Calculated properties

monoclinic nickel(III) oxide (C2/m), temperature: 300 | HSE06 | relative contribution of four-phonon processes to the scattering of heat-carrying modes at 300 K, from the Boltzmann transport equation with HSE06 3.3 % | cutoff MFP giving half of the total lattice thermal conductivity at 300 K by the BTE with the HSE06 hybrid functional 50.1 nm
rhombohedral IrVB2O6 (R-3), temperature: 300, grain: 50 | HSE06 | relative contribution of four-phonon processes to the scattering of heat-carrying modes at 300 K, from the Boltzmann transport equation with HSE06 2.0 % | cutoff MFP giving half of the total lattice thermal conductivity at 300 K by the BTE with the HSE06 hybrid functional 137.7 nm | ratio of polycrystalline to single-crystal lattice thermal conductivity for 50 nm grains at 300 K in HSE06 32 %
LiVO2 (C2/m), temperature: 300 | HSE06 | relative contribution of four-phonon processes to the scattering of heat-carrying modes at 300 K, from the Boltzmann transport equation with HSE06 14.1 % | cutoff MFP giving half of the total lattice thermal conductivity at 300 K by the BTE with the HSE06 hybrid functional 11.8 nm
orthorhombic lanthanum molybdenum oxide (LaMoO3) (Pnma), temperature: 300 | HSE06 | relative contribution of four-phonon processes to the scattering of heat-carrying modes at 300 K, from the Boltzmann transport equation with HSE06 6.0 % | cutoff MFP giving half of the total lattice thermal conductivity at 300 K by the BTE with the HSE06 hybrid functional 41.1 nm
Ni2SiO4 (Fd-3m), temperature: 300 | HSE06 | relative contribution of four-phonon processes to the scattering of heat-carrying modes at 300 K, from the Boltzmann transport equation with HSE06 3.0 % | cutoff MFP giving half of the total lattice thermal conductivity at 300 K by the BTE with the HSE06 hybrid functional 115.9 nm
rhombohedral VSiO3 (R-3), temperature: 300 | HSE06 | relative contribution of four-phonon processes to the scattering of heat-carrying modes at 300 K, from the Boltzmann transport equation with HSE06 2.0 % | cutoff MFP giving half of the total lattice thermal conductivity at 300 K by the BTE with the HSE06 hybrid functional 77.1 nm
Ba2CuTeO6 (Cmc21), temperature: 300 | HSE06 | relative contribution of four-phonon processes to the scattering of heat-carrying modes at 300 K, from the Boltzmann transport equation with HSE06 10.0 % | cutoff MFP giving half of the total lattice thermal conductivity at 300 K by the BTE with the HSE06 hybrid functional 16.6 nm
SrCaB12O8N8 (C2), temperature: 300 | HSE06 | relative contribution of four-phonon processes to the scattering of heat-carrying modes at 300 K, from the Boltzmann transport equation with HSE06 15.1 % | cutoff MFP giving half of the total lattice thermal conductivity at 300 K by the BTE with the HSE06 hybrid functional 10.5 nm
Mg4CrS5 (Cc), temperature: 300 | HSE06 | relative contribution of four-phonon processes to the scattering of heat-carrying modes at 300 K, from the Boltzmann transport equation with HSE06 11.2 % | cutoff MFP giving half of the total lattice thermal conductivity at 300 K by the BTE with the HSE06 hybrid functional 57.6 nm
orthorhombic manganese platinum oxide (MnPt3O6) (Cmmm), temperature: 300 | HSE06 | relative contribution of four-phonon processes to the scattering of heat-carrying modes at 300 K, from the Boltzmann transport equation with HSE06 7.8 % | cutoff MFP giving half of the total lattice thermal conductivity at 300 K by the BTE with the HSE06 hybrid functional 188.9 nm
rhombohedral Co7TaTiHf5CaSb7As (R3m), temperature: 300 | HSE06 | relative contribution of four-phonon processes to the scattering of heat-carrying modes at 300 K, from the Boltzmann transport equation with HSE06 2.8 % | cutoff MFP giving half of the total lattice thermal conductivity at 300 K by the BTE with the HSE06 hybrid functional 57.1 nm
tetragonal copper palladium oxide (CuPdO2) (I4_122), temperature: 300 | HSE06 | relative contribution of four-phonon processes to the scattering of heat-carrying modes at 300 K, from the Boltzmann transport equation with HSE06 8.0 % | cutoff MFP giving half of the total lattice thermal conductivity at 300 K by the BTE with the HSE06 hybrid functional 231.3 nm | κL enhancement of the isotopically pure crystal over natural abundance at 300 K in HSE06 6.8 %
trigonal lithium vanadium oxyfluoride (P-3m1), temperature: 300 | HSE06 | relative contribution of four-phonon processes to the scattering of heat-carrying modes at 300 K, from the Boltzmann transport equation with HSE06 19.0 % | cutoff MFP giving half of the total lattice thermal conductivity at 300 K by the BTE with the HSE06 hybrid functional 8.3 nm
CaHf4TiCo4PtSb6 (P3m1), temperature: 300 | HSE06 | relative contribution of four-phonon processes to the scattering of heat-carrying modes at 300 K, from the Boltzmann transport equation with HSE06 2.7 % | cutoff MFP giving half of the total lattice thermal conductivity at 300 K by the BTE with the HSE06 hybrid functional 54.8 nm